{"formula": "N dopant at the O site of amorphous Ga-Zn-O with cation ratio Ga:Zn = 1:1", "case": "O site, originally CN = 4 with r(Ga–O) = 1.85, 1.89 Å and r(Zn–O) = 2.12, 2.25 Å", "xc": "HSE06 (relaxed in HSE06)", "remark": "a learned potential made the glass; not checked against measurements, and a related check on crystals missed; one site in one model", "donor ionization energy (+1/0) [eV]": 1.84, "(0/−1) thermodynamic transition level below the conduction band edge [eV]": 1.30, "(+1/−1) thermodynamic transition level above the valence band edge [eV]": 1.29, "(+1/0) thermodynamic transition level above the valence band edge [eV]": 1.02, "acceptor ionization energy (0/−1) [eV]": 1.56}
{"formula": "fluorine-on-oxygen substitutional defect in amorphous indium-gallium-zinc oxide (In:Ga:Zn molar ratio of 3:1:2)", "case": "on an O site originally bonded to Zn (1.94 Å), Ga (1.95 Å), Zn (2.06 Å), In (2.24 Å)", "xc": "DD-PBE0", "remark": "a learned potential made the glass; not checked against measurements; one site in one model; one of its charges may have a lower form; may include the glass's own relaxation; includes a lasting rearrangement of the glass", "(+1/−1) thermodynamic transition level below the conduction band edge [eV]": -1.52}
{"formula": "N on O's site in amorphous Ga-Zn oxide (Ga:Zn = 1:5)", "case": "at an O site originally bonded to Zn at 1.85 Å, Zn at 1.94 Å, Zn at 2.02 Å, Zn at 2.44 Å", "xc": "r2SCAN meta-GGA", "remark": "a learned potential made the glass; not checked against measurements, and a related check on crystals missed; the RPA puts such levels lower in energy; one site in one model; includes a lasting rearrangement of the glass", "(+1/−1) thermodynamic transition level below the conduction band edge [eV]": 0.59}
{"formula": "H_i defect in amorphous In-Sn-Zn oxide, cation ratio In:Sn:Zn = 4:1:1", "case": "150-atom model no. 1", "xc": "r2SCAN meta-GGA", "remark": "a learned potential made the glass; not checked against measurements; the RPA puts such levels lower in energy; the trap may ionise in a larger cell", "(+1/-1) charge transition level below the conduction band minimum, between the most stable site of each charge state [eV]": -0.99}
{"formula": "3R-molybdenum disulfide", "sg": "R3m, No. 160", "case": "Y dopant on a Mo site", "xc": "HSE06 hybrid DFT", "remark": "a charge may not be stable; not checked against measurements", "(−2/−3) thermodynamic transition level below the conduction band edge [eV]": 0.15}
{"formula": "V_O in amorphous In-Si-Zn-O (In:Si:Zn = 3:1:2 at. ratio)", "case": "site-averaged value", "xc": "HSE06 hybrid DFT", "remark": "a learned potential made the glass; not checked against measurements; the RPA puts such levels lower in energy; leaves out sites that trap nothing, so probably too deep for the whole film; some of its traps are shallow in r2SCAN, and may ionise in a larger cell", "(+2/0) thermodynamic transition level below the conduction band edge [eV]": -0.22, "EC − ε(+2/0) after any downhill hop in each charge state [eV]": -0.25, "+2/0 transition level below the conduction band, with both charges kept at one site [eV]": 0.01}
{"formula": "F on O's site in amorphous In-Ga-Zn oxide (In:Ga:Zn = 1:1:2)", "case": "at an O site originally bonded to Zn at 1.97 Å, In at 2.12 Å, In at 2.17 Å, In at 2.30 Å", "xc": "HISS", "remark": "a learned potential made the glass; not checked against measurements; one site in one model; one of its charges may have a lower form; includes a lasting rearrangement of the glass", "(+1/−1) thermodynamic transition level below the conduction band edge [eV]": 0.10}
{"formula": "interstitial oxygen in amorphous Ga2O3", "case": "at a site where it sits at charge 0 as a peroxide ion, one O bonded to Ga at 1.93 and 1.95 Å, the other O to Ga at 1.93 Å", "xc": "HSE06 (relaxed in HSE06)", "remark": "a learned potential made the glass; not checked against measurements, and a related check on crystals missed; the RPA puts such levels lower in energy; one site in one model; includes a lasting rearrangement of the glass", "(0/−2) thermodynamic transition level below the conduction band edge [eV]": 1.63}
{"formula": "O_i defect in amorphous In-Ga-Zn oxide, cation ratio In:Ga:Zn = 4:2:3", "case": "where, in charge state 0, a peroxide bond joins an O lying 1.91 Å from Zn and 2.18 Å from In to an O lying 2.22, 2.28 and 2.31 Å from three In atoms", "xc": "r2SCAN meta-GGA", "remark": "a learned potential made the glass; not checked against measurements, and a related check on crystals missed; a single hole may be bound too weakly; one site in one model; a lower form of another sort isn't counted", "(0/−1) thermodynamic transition level below the conduction band edge [eV]": 0.80, "acceptor ionization energy (0/−1) [eV]": 0.21}
{"formula": "hydrogen interstitial defect in a-In-Hf-O, In/Hf = 5/1", "case": "155-atom model no. 6", "xc": "HSE06 (relaxed in HSE06)", "remark": "a learned potential made the glass; not checked against measurements; the RPA puts such levels lower in energy", "Ec − E(+1/-1) between the ground-state sites of the two charge states (q = -1: hydride only) [eV]": -1.09, "(+1/-1) charge transition level below the conduction band minimum, between the most stable site of each charge state [eV]": -0.72}
{"formula": "Cl dopant at the O site of amorphous Ga-Zn-O with cation ratio Ga:Zn = 2:1", "case": "averaged over 3 sites where the replaced O was coordinated by 2 Ga and 1 Zn", "xc": "HSE06 hybrid DFT", "remark": "a learned potential made the glass; not checked against measurements; some of its traps are shallow in r2SCAN, and may ionise in a larger cell", "(+1/−1) thermodynamic transition level below the conduction band edge [eV]": -0.32}
{"formula": "hydrogen interstitial defect in a-In-Si-O, In/Si = 5/1", "case": "averaged over samples", "xc": "HSE06 hybrid DFT", "remark": "a learned potential made the glass; not checked against measurements; the RPA puts such levels lower in energy; some of its traps are shallow in r2SCAN, and may ionise in a larger cell", "(+1/-1) charge transition level below the conduction band minimum, between the most stable site of each charge state [eV]": -0.56}
{"formula": "oxygen interstitial in low-density a-InGaZnO4 with a density of 5.53 g cm⁻³", "case": "site hosting a peroxo group at defect charge 0, one O bound to two In (2.29, 2.29 Å) and the other to three In (2.12, 2.22, 2.31 Å)", "xc": "DD-PBE0", "remark": "a learned potential made the glass; not checked against measurements, and a related check on crystals missed; a single hole may be bound too weakly; one site in one model; a lower form exists", "(−1/−2) thermodynamic transition level below the conduction band edge [eV]": 1.87, "(−1/−2) thermodynamic transition level above the valence band edge [eV]": 1.61}
{"formula": "an O vacancy holding one H in amorphous In-Ga-Mg oxide (In:Ga:Mg = 1:1:1)", "case": "mean over sites", "xc": "HSE06 hybrid DFT", "remark": "a learned potential made the glass; not checked against measurements; the RPA puts such levels lower in energy; some of its traps are shallow in r2SCAN, and may ionise in a larger cell", "(+1/−1) thermodynamic transition level below the conduction band edge [eV]": -0.28, "EC − ε(+1/-1) after any downhill hop in each charge state [eV]": -0.42}
{"formula": "interstitial O in amorphous In-Ga-Zn oxide (In:Ga:Zn = 5:1:6)", "case": "at a site where it rests at charge 0 as a peroxide ion, with O bonded to Zn at 1.97 Å, Zn at 1.99 Å, and O bonded to In at 2.15 Å, In at 2.24 Å", "xc": "HISS", "remark": "a learned potential made the glass; not checked against measurements, and a related check on crystals missed; a single hole may be bound too weakly; one site in one model; a lower form of another sort isn't counted", "(0/−1) thermodynamic transition level below the conduction band edge [eV]": 0.16}
{"formula": "N dopant at the O site of amorphous Ga-Zn-O with cation ratio Ga:Zn = 1:2", "case": "O site originally coordinated by Ga (1.85 Å) and three Zn (2.01, 2.01 and 2.10 Å)", "xc": "DD-PBE0", "remark": "a learned potential made the glass; not checked against measurements, and a related check on crystals missed; one site in one model; may include the glass's own relaxation", "(+1/−1) thermodynamic transition level below the conduction band edge [eV]": 2.13, "(+1/−1) thermodynamic transition level above the valence band edge [eV]": 1.87}
{"formula": "fluorine-on-oxygen substitutional defect in amorphous indium-gallium-zinc oxide (In:Ga:Zn molar ratio of 1:4:1)", "case": "O site, d(O–Ga) = 1.82, 2.03, 2.18 Å and d(O–In) = 2.34 Å in the defect-free cell", "xc": "HSE06 (relaxed in HSE06)", "remark": "a learned potential made the glass; not checked against measurements; one site in one model", "(+1/−1) thermodynamic transition level below the conduction band edge [eV]": -0.19}
{"formula": "oxygen interstitial defect in a-Ga-Zn-O, Ga/Zn = 5/1", "case": "site-averaged value", "xc": "r2SCAN meta-GGA", "remark": "a learned potential made the glass; not checked against measurements, and a related check on crystals missed; the RPA puts such levels lower in energy", "(0/−2) thermodynamic transition level below the conduction band edge [eV]": 1.46}
{"formula": "Cl on N's site beside a vacancy of N in free-standing monolayer h-BN", "xc": "r2SCAN+rVV10+SOC", "remark": "the conduction band edge is a weakly bound state; such values missed their lab check", "(+2/+1) thermodynamic transition level below the conduction band edge [eV]": 7.04, "donor ionization energy (+1/0) [eV]": 4.41, "(0/−1) thermodynamic transition level below the conduction band edge [eV]": 2.04}
{"formula": "α-germanium selenide", "sg": "Pnma, No. 62", "case": "Hf dopant on a Ge site", "xc": "HSE06 hybrid DFT", "remark": "spin-orbit coupling matters here, and is left out; a less sure level; less sure for a partly filled d or f shell", "donor ionization energy (+1/0) [eV]": 0.18}
{"formula": "interstitial O in amorphous In-Ga-Zn oxide (In:Ga:Zn = 1:3:6)", "case": "at a site where it rests at charge 0 as a peroxide ion, with O bonded to Zn at 1.92 Å, Zn at 1.95 Å, Zn at 2.24 Å, and O bonded to Zn at 1.98 Å, Zn at 2.10 Å", "xc": "r2SCAN meta-GGA", "remark": "a learned potential made the glass; not checked against measurements, and a related check on crystals missed; the RPA puts such levels lower in energy; one site in one model; includes a lasting rearrangement of the glass", "(0/−2) thermodynamic transition level below the conduction band edge [eV]": 1.26}
{"formula": "ferroelectric lithium tantalate", "sg": "R3c, No. 161", "case": "Ru dopant on a Li site", "xc": "HSE06 hybrid DFT", "remark": "less sure for a partly filled d or f shell; the host's gap is unsure", "(+1/−1) thermodynamic transition level below the conduction band edge [eV]": 0.60}
{"formula": "N dopant at the O site of amorphous In-Zn-O with cation ratio In:Zn = 1:2", "case": "nearest neighbors of the original O atom: Zn (1.94 Å), In (2.17 Å), In (2.17 Å), Zn (2.32 Å)", "xc": "HSE06 (relaxed in HSE06)", "remark": "a learned potential made the glass; not checked against measurements, and a related check on crystals missed; the RPA puts such levels lower in energy; one site in one model; includes a lasting rearrangement of the glass", "(+1/−1) thermodynamic transition level below the conduction band edge [eV]": 0.68}
{"formula": "tetragonal barium titanate", "sg": "P4mm, No. 99", "case": "Cu dopant on a Ba site", "xc": "DD-RSH-CAM", "remark": "the perfect host is probably unstable at 0 K; less sure for a partly filled d or f shell; this method missed its lab check", "(0/−1) thermodynamic transition level below the conduction band edge [eV]": 0.35}